| compound | symmetry | method | remark | B/G | longitudinal sound velocity [km s⁻¹] | transverse acoustic velocity [km s⁻¹] | v$_m$ [km s⁻¹] | Debye temp. [K] | minimum lattice thermal conductivity [W/m·K] |
|---|---|---|---|---|---|---|---|---|---|
| tetragonal NiBa$_2$F$_6$ | I4/mmm | r²SCAN+U | - | 2.01 | 4.55 | 2.49 | 2.78 | 336 | 0.88 |
| Mg8Sn | I4/mmm | DFT-r2SCAN | metallic, and in good metals electrons carry most of the heat | 1.95 | 5.28 | 2.91 | 3.24 | 342 | 0.77 |
| Sc5PdIn4 | P4/mmm | DFT-r2SCAN | metallic, and in good metals electrons carry most of the heat | 2.17 | 4.52 | 2.41 | 2.70 | 289 | 0.67 |
| PdB2O4 | I-42d | DFT-r2SCAN | - | 1.73 | 8.60 | 4.92 | 5.47 | 774 | 2.3 |
| Ba7H12Br2 | P-6 | DFT-r2SCAN | - | 1.58 | 3.65 | 2.14 | 2.37 | 258 | 0.59 |
| tetragonal CrGaTeO$_6$ | P4$_2$nm | r²SCAN+U | - | 1.87 | 7.82 | 4.37 | 4.86 | 663 | 1.9 |
| 5H-AlCaSi | - | DFT-r2SCAN | metallic, and in good metals electrons carry most of the heat | 1.38 | 6.99 | 4.24 | 4.69 | 496 | 1.1 |
| orthorhombic SnNi$_2$Ho$_6$ | Immm | DFT-r2SCAN | metallic, and in good metals electrons carry most of the heat | 2.33 | 3.28 | 1.71 | 1.92 | 196 | 0.44 |
| triclinic Y$_2$MoO$_{10}$Se$_2$ | P$\bar{1}$ | DFT-r2SCAN | - | 1.87 | 5.37 | 3.00 | 3.34 | 418 | 1.1 |
| monoclinic Bi$_4$Zn$_2$Ca$_3$ | C2/m | r²SCAN+rVV10 | metallic, and in good metals electrons carry most of the heat | 1.88 | 3.08 | 1.72 | 1.91 | 188 | 0.39 |
| tetragonal Al$_2$Ni$_2$Ca | P4/nmm | DFT-r2SCAN | metallic, and in good metals electrons carry most of the heat | 3.58 | 5.49 | 2.47 | 2.79 | 325 | 0.89 |
| tetragonal AuPd$_3$Y$_2$Si$_4$ | P$\bar{4}$m2 | DFT-r2SCAN | metallic, and in good metals electrons carry most of the heat | 2.40 | 5.28 | 2.73 | 3.06 | 352 | 0.89 |
| rhombohedral Ru$_3$Hf$_2$Sb$_2$ | R3m | DFT-r2SCAN | - | 1.99 | 5.14 | 2.82 | 3.14 | 356 | 0.87 |
| IrIn3F | Cmmm | r²SCAN+rVV10 | metallic, and in good metals electrons carry most of the heat | 3.13 | 3.71 | 1.75 | 1.97 | 197 | 0.45 |
| hexagonal SnAu$_2$Ba$_2$P | P$\bar{6}$m2 | DFT-r2SCAN | metallic, and in good metals electrons carry most of the heat | 2.18 | 3.35 | 1.78 | 1.99 | 193 | 0.41 |
| orthorhombic BiAgTi$_4$ | Cmmm | DFT-r2SCAN | metallic, and in good metals electrons carry most of the heat | 2.46 | 4.61 | 2.37 | 2.65 | 298 | 0.74 |
| CaCo4O8 | C2/m | r²SCAN+U | - | 2.05 | 7.65 | 4.16 | 4.64 | 660 | 2.0 |
| NaFe4Sb12 | Im-3 | DFT-r2SCAN | metallic, and in good metals electrons carry most of the heat | 1.39 | 4.38 | 2.65 | 2.93 | 307 | 0.67 |
| Ag3NbTe2Se2 | Cmm2 | r²SCAN+rVV10 | - | 2.21 | 2.63 | 1.40 | 1.56 | 149 | 0.31 |
| Ca2RhPt3Al4 | P-4m2 | DFT-r2SCAN | metallic, and in good metals electrons carry most of the heat | 3.12 | 4.59 | 2.18 | 2.45 | 276 | 0.71 |
| monoclinic GaSc$_6$P$_2$Se$_3$ | C2/m | DFT-r2SCAN | metallic, and in good metals electrons carry most of the heat | 1.57 | 6.04 | 3.54 | 3.93 | 431 | 0.99 |
| tetragonal ZnPt$_3$Sr$_2$Si$_4$ | P$\bar{4}$m2 | DFT-r2SCAN | metallic, and in good metals electrons carry most of the heat | 2.32 | 4.66 | 2.44 | 2.73 | 308 | 0.76 |